{"compound": "Ir(MeCp)(cod) adsorbed on Ir(111) precovered with 1.2 (MeCp) per nm²", "system": "1.61 nm² cell, cod: 1,5-cyclooctadiene", "method": "rev-vdW-DF2", "remark": "this method missed its lab check on clean surfaces", "adsorption energy (negative if bound) [eV]": -1.14}
{"compound": "MeSH adsorbed on bare NiAl(110)", "system": "molecular adsorption, coverage 1.08 nm⁻²", "method": "vdW-DF2", "remark": "the same calculation in r2SCAN+rVV10 missed its lab check", "adsorption energy (negative if bound) [eV]": -0.29}
{"compound": "atomic F adsorbed on Ni/Si-terminated NiSi(111)", "method": "optB88-vdW//rev-vdW-DF2", "remark": "the same calculation in rev-vdW-DF2 missed its lab check", "adsorption energy (negative if bound) [eV]": -5.64, "formation energy (against HF(g) and H2(g)) [eV]": -1.84}
{"compound": "BF3 adsorbed on hydroxylated rutile SnO2(110), with 4.7 terminal OH and 4.7 bridging OH per nm²", "system": "coverage 0.78 per nm², intact", "method": "HSE06-D3//r2SCAN+rVV10", "remark": "not checked against measurements; depends on the slab's thickness; a bond of the surface opens", "adsorption energy (negative if bound) [eV]": -1.24}
{"compound": "atomic F adsorbed on fluorinated wurtzite ZnO(0001), with 5.6 bridging F per nm²", "system": "at an adsorbate coverage of 0.92 per square nanometre", "method": "RPBE-D3//r2SCAN+rVV10", "remark": "not checked against measurements; a self-trapped state could be lower; the gap nearly closes, so it's sensitive to the cell and method; the slab has an unscreened polarization field", "adsorption energy (negative if bound) [eV]": -2.68, "adsorption energy (against half a free F2 molecule) [eV]": -1.70}
{"compound": "InCl3/hydroxylated m-HfO2(-111), OH density 2.3 nm⁻² terminal and 2.3 nm⁻² bridging", "system": "molecular adsorption, coverage 0.76 nm⁻²", "method": "RPBE-D3//r2SCAN+rVV10", "remark": "not checked against measurements; counts from the monomer, though the vapour can be largely dimers", "adsorption energy (negative if bound) [eV]": -1.97}
{"compound": "SiMe3(OH) adsorbed on α-quartz SiO2(0001) with 9.7 geminal silanols per nm²", "system": "molecular adsorption, coverage 0.70 nm⁻²", "method": "rev-vdW-DF2//r2SCAN+rVV10", "remark": "the same calculation in r2SCAN+rVV10 missed its lab check", "adsorption energy (negative if bound) [eV]": -0.72}
{"compound": "atomic N adsorbed on hydroxylated α-Al2O3(0001), with 15.3 bridging OH per nm²", "system": "coverage 0.73 per nm²", "method": "RPBE-D3//r2SCAN+rVV10", "remark": "not checked against measurements; at best metastable, as a reacted form is lower in r2SCAN+rVV10", "adsorption energy (negative if bound) [eV]": -0.13, "adsorption energy (against half a free N2 molecule) [eV]": 4.93}
{"compound": "C6H6 adspecies on the Si termination of tetragonal WSi2(112)", "method": "optB88-vdW//rev-vdW-DF2", "remark": "the same calculation in rev-vdW-DF2 missed its lab check", "adsorption energy (negative if bound) [eV]": -0.99, "formation energy (against CH4(g) and H2(g)) [eV]": 5.29}
{"compound": "O(ads) on amorphous Ta2O5, OH coverage 4.7 groups/nm²", "system": "at an adsorbate coverage of 0.79 per square nanometre", "method": "rev-vdW-DF2//r2SCAN+rVV10", "remark": "not checked against measurements; one small patch, and a learned potential made the glass; the surface is metastable, as it has a lower form; a bond of the surface opens", "adsorption energy (negative if bound) [eV]": -2.55, "adsorption energy (against half a free O2 molecule) [eV]": 0.53}
{"compound": "SiHMe3 adsorbed on bare InP(110)", "system": "molecular adsorption, coverage 0.68 nm⁻²", "method": "RPBE-D3//r2SCAN+rVV10", "remark": "the same calculation in r2SCAN+rVV10 missed its lab check", "adsorption energy (negative if bound) [eV]": -0.56}
{"compound": "hexafluoroacetylacetone (enol) adsorbed on hydroxylated monoclinic ZrO2(-111), with 4.5 bridging OH per nm²", "system": "molecular adsorption, coverage 0.75 nm⁻²", "method": "ωB97M-V//r2SCAN+rVV10", "remark": "not checked against measurements; at best metastable, as a reacted form is lower in r2SCAN+rVV10; a bond of the surface opens", "adsorption energy (negative if bound) [eV]": -1.84}
{"compound": "pyridine adsorbed on amorphous Si3N4 with 4.3 NH2 and 4.3 NH per nm²", "system": "molecular adsorption, coverage 0.86 nm⁻²", "method": "RPA@PBEsol//r2SCAN+rVV10", "remark": "not checked against measurements; one small patch, and a learned potential made the glass; the surface is metastable, as it has a lower form", "adsorption energy (negative if bound) [eV]": -0.54}
{"compound": "CH3CH(CH3)OH on Rh(111)", "method": "rev-vdW-DF2", "remark": "this method missed its lab check", "adsorption energy (negative if bound) [eV]": -0.83, "formation energy (against CH4(g), H2O(g) and H2(g)) [eV]": 1.31}
{"compound": "atomic fluorine on the bare Cu(110) surface", "system": "at an adsorbate coverage of 0.93 per square nanometre", "method": "vdW-DF2", "remark": "the same calculation in r2SCAN+rVV10 missed its lab check", "adsorption energy (negative if bound) [eV]": -4.17, "adsorption energy (against half a free F2 molecule) [eV]": -3.25}
{"compound": "atomic I adsorbed on Si-terminated Mo3Si(110) precovered with 8.9 Si per nm²", "system": "supercell area of 1.35 nm²", "method": "r2SCAN+rVV10//rev-vdW-DF2", "remark": "the same calculation in rev-vdW-DF2 missed its lab check on clean surfaces", "adsorption energy (negative if bound) [eV]": -2.60, "change in adsorption energy from the clean surface (positive if weaker) [eV]": -0.05}